First-principles data

Crystal; Symmetry; Case; Functional; Remark; Result
amorphous InGaZnO₄ generated with a cooling rate of 270 K/ps; -; Ga atom (bonded to 5 O at 1.82 to 2.12 Å), defect-free quenched configuration #8; HSE06 on r²SCAN geometries; "such values missed their lab check; a learned potential made the glass"; quadrupole coupling C_Q of ⁷¹Ga 21.0 MHz
quartz (O₂Si); P3₂21; C_Si defect, net spin moment: 1 μB for charge -1, 0 μB for charge -2; HISS + one-dimensional multiphonon theory with HSE06 coupling; "it has rearranged away from the named sites; one charge is never the lowest (negative U); the same atoms are lower as another defect; the repulsion is overstated; depends on where the coupling is taken; such values missed their lab check badly, and real capture can be far faster"; direct multiphonon capture cross-section at 300 K (electron capture at charge -1) 3.1e-22 cm²